Simulation summary

We ran r2SCAN+rVV10 on the gadolinium bismuth telluride GdBiTe3 [R3m] and found that its electron effective mass m* is 0.90 m_e. We ran r2SCAN meta-GGA on the strontium germanide Sr2Ge3 [Cmcm] and found that its E_form is -0.58 eV atom⁻¹. We ran r2SCAN meta-GGA on the (0001) surface plane of hafnium zirconium carbide Hf2ZrC2 [R-3m] (remark: on (0001), with the saddle 0.70 eV below the gas) and found that its r2SCAN activation energy for NH3 dissociation from the gas phase is 0.00 eV. When the (0 0 1) surface plane of vanadium nickel boride VNiB [Pnma] (ISPIN = 1) is calculated with r2SCAN meta-GGA, the electron work function is 4.01 eV. We ran learned potential, on a structure that it relaxed and DFT didn't on the (0001) surface plane of Ba7Ru4O15Br2 [R-3m] (slab: large) and found that its MLIP adsorption energy of H (MLIP-relaxed structure, no DFT relaxation) is -0.78 eV, its CH3 adsorption energy from a machine learning potential (structure relaxed with that potential, not DFT) is 0.93 eV and its machine-learning force field (MLFF) ΔE_ads(H) − ΔE_ads(CH3) after MLFF relaxation with no DFT refinement is -1.71 eV. We ran r2SCAN meta-GGA on the neutral N vacancy (V_N) in Ga3SiCN3 [P3m1] and found that its ΔM_tot per vacancy is 1 Bohr magnetons. We ran r2SCAN meta-GGA on ThFeCo4Si3 [P4/mmm] and found that its cell volume per atom is 13.5 Å³/atom. We ran DFT (PBEsol) on Mo6Fe7 μ phase and found that its volumetric mass density is 9.94 g cm⁻³, its energy above the convex hull of competing phases is 4 meV atom⁻¹ and its total density of states (TDOS) at EF is 0.97 per eV per atom.